According to r²SCAN, monoclinic CoNi5Si4 (P21/m) has a cell volume per atom of 11.5 Å³/atom.
According to r²SCAN, orthorhombic Ba2CoAs2 (Ibam) has a magnetization M of 0.00 μB/atom.
According to r²SCAN, monoclinic PdGa2O5 (C2/c) has a magnetization M of 0.00 μB/atom.
According to r²SCAN, HfSnN2 (R3m) has a ΔH_f of -0.80 eV atom⁻¹.
At the r²SCAN+rVV10 level, rhombohedral MnNb3Se8 (R3m) shows a computed E_g^dir of 0.32 eV.
At the r²SCAN+U level, monoclinic Cu4CrTiO6 (Cm) (remark: the magnetic order is undecided) shows a magnetization M of 0.17 μB/atom.
According to r²SCAN+U, triclinic CuMgV2O6 (P-1) has a cell volume per atom of 11.0 Å³/atom.
At the r²SCAN level, cubic Hf3NbFe2 (Fd-3m) shows a ΔH_f of -0.07 eV atom⁻¹.